{"compound": "pyridine adsorbed on hydroxylated hexagonal La2O3(0001), with 10.0 OH per nm²", "system": "coverage 0.83 × 10¹⁴ cm⁻², molecular state", "method": "r2SCAN+rVV10", "remark": "one of several forms of this termination; the surface is metastable, as it has a lower form", "length of the shortest adsorbate-to-surface N-La bond [Å]": 2.94}